Task: estimate the PBEsol result for L10 HgPt.
Answer: bulk modulus K 179 GPa

Task: estimate the r²SCAN+rVV10 result for the (01-14) facet of In2Sn intermetallic (space group P-3m1) (remark: perhaps lowered by a distortion).
Answer: surface energy per unit area 0.5 J/m²